With PBEsol, we obtain for CsScTe2 (P63/mmc) a minimum optical phonon frequency ω_min at the Γ point (imaginary modes negative) of 31.85 1/cm.
Calculations on AlInN2 (P-4m2) with HSE06 (remark: doubtful: it includes the strain energy of another functional's geometry) yield an E_mix (ref. AlN and InN, both F-43m) of 64.85 meV/atom.
With optB88-vdW, we obtain for Hf2InN (R3m) a calculated band gap of 0.00 eV.
With PBEsol, we obtain for CaPbWO₆ (P312, trigonal) a formation energy from the elements of -1.96 eV/atom.
Calculations on K₂HfH₆ (P-62m, hexagonal) ((0001) biaxial strain, ε = +1%) with PBEsol yield a cell volume per atom of 12.5 Å^3/atom.
With optPBE-vdW, we obtain for carbon subsulfide (Cmce, orthorhombic) a cell volume per atom of 22.1 Å^3/atom.
With evGW0@r2SCAN, we obtain for rhombohedral barium titanate a calculated Eg (direct) of 4.667 eV. In the lab, BaTiO3 (tetragonal, P4mm) shows a smallest direct gap of 3.13 eV (single crystal, 298 K, from k^2 extrapolation, optical absorption edge).
Calculations on MgZnO₂ (Pmn2₁, orthorhombic) ((001) biaxial strain, ε = +0.8%) with PBEsol yield a calculated band gap of 1.74 eV. Experiment gives Mg0.5Zn0.5O (alloy) a band gap of 4.5 eV (film, metastable solid solution).
Calculations on TaAlC₂ (P4/mmm, tetragonal) with SevenNet-0 (machine-learned potential) (remark: without LO-TO splitting) yield a highest Γ-point phonon frequency of 758 1/cm.
With MACE-MPA-0 (machine-learned potential), we obtain for Cd4Al3GaAs4O4 (P1) a VRH shear modulus G of 19.35 GPa, a VRH Young's modulus of 53.28 GPa, a Poisson's ratio from the Hill-averaged bulk and shear moduli of 0.377, a speed of sound (longitudinal, polycrystalline) of 4.369 km s⁻¹, a S-wave velocity of the polycrystalline material of 1.943 km s⁻¹ and a Debye temperature (elastic) of 242.4 K.
Calculations on ZnHfN₂ (I-42d, tetragonal) (+2.4% (001) biaxial strain, out-of-plane dimension fixed) with PBEsol yield a minimum optical phonon frequency ω_min at the Γ point (imaginary modes negative) of 134.7 1/cm, a mean high-frequency relative permittivity of 6.861, an orientationally averaged refractive index in the long-wavelength limit of 2.619 and a Δn (ne − no) of 0.037.
Calculations on TaWMo2Si8 (Pmmm) with PET-OMat-S (machine-learned potential) yield a minimum optical phonon frequency ω_min at the Γ point (imaginary modes negative) of 145.9 1/cm.
With PBEsol, we obtain for Ba₂LaO₃F (P4/nmm, tetragonal) an orientationally averaged effective hole mass (harmonic average) of 1.288 m_0.
Calculations on Zr₂Ti₃VO₂ (Imm2, orthorhombic) with HSE06 yield a minimum optical phonon frequency ω_min at the Γ point (imaginary modes negative) of 149.4 1/cm.
Calculations on HgInAlTe4 (I-4) with HSE06 yield a formation energy from the elements of -0.46 eV/atom.
Calculations on CsScS2 (P63/mmc) (at 3 GPa) with PBEsol yield a static dielectric constant κ of 13.9.
Calculations on Ga₅AlN₆ (Cmmm, orthorhombic) ((001) biaxial strain, ε = +2%) with HSE06 yield a calculated Eg (direct) of 2.248 eV.
With B3PW91, we obtain for InAl₃PSb₃ (R3m, rhombohedral) a calculated band gap of 1.34 eV.
With vdW-DF2, we obtain for Co₂AlSi (Fm-3m, cubic) an elastic stiffness coefficient c12 of 130.2 GPa, an elastic stiffness coefficient c44 of 93.82 GPa, a highest spin magnetic moment among all atomic sites of 0.621 μB, a Poisson's ratio from the Hill-averaged bulk and shear moduli of 0.298, a speed of sound (longitudinal, polycrystalline) of 6.745 km s⁻¹ and a S-wave velocity of the polycrystalline material of 3.616 km s⁻¹.
With r²SCAN, we obtain for rhombohedral aluminum carbide a minimum optical phonon frequency ω_min at the Γ point (imaginary modes negative) of 178.0 1/cm, a directionally averaged lattice thermal conductivity κL at room temperature of 29.21 W/mK, a κL perpendicular to c at room temperature of 29.90 W/mK, a lattice thermal conductivity parallel to c (300 K) of 27.85 W/mK and an isotropic average of the lattice thermal conductivity tensor at room temperature in the absence of isotopic disorder of 29.27 W/mK.
Calculations on TiPd₂ (I4/mmm, tetragonal) (under uniaxial strain of +2% in the [100] direction) with r²SCAN (remark: without LO-TO splitting) yield a highest Γ-point phonon frequency of 211 1/cm.
Calculations on In₂Al₃As₃P₂ (R3m, rhombohedral) (under 4.5 GPa) with r²SCAN yield a calculated Eg (direct) of 2.222 eV.
Calculations on Mg₂NiN₂ (C2/m, monoclinic) ((001) biaxial strain, ε = +3%) with HSE06 yield a strain energy Es of 15.97 meV/atom and an average in-plane normal stress (+ tensile, − compressive) of 6.700 GPa.
Calculations on Y₂InAlS₆ (R3, rhombohedral) with HSE06 yield a calculated Eg (direct) of 2.925 eV and an orientationally averaged effective hole mass (harmonic average) of 0.526 m_0.